{"compound": "Zr8SiC3", "space_group": "R-3m", "method": "PET-MAD-S 1.6 (machine-learned potential)", "volume [Å³ per atom]": 19}
{"compound": "TaW₃Se₆Te₂", "space_group": "P-6m2, #187", "method": "rev-vdW-DF2", "volume [Å³ per atom]": 22}
{"compound": "CaAg₆Pb₂", "space_group": "P4/mmm, #123", "method": "WC", "volume [Å³ per atom]": 22}
{"compound": "FeCu₁₂In₃", "space_group": "P4/mmm, #123", "system": "+3% uniaxial strain along [100]", "method": "DFT-PBEsol", "volume [Å³ per atom]": 13}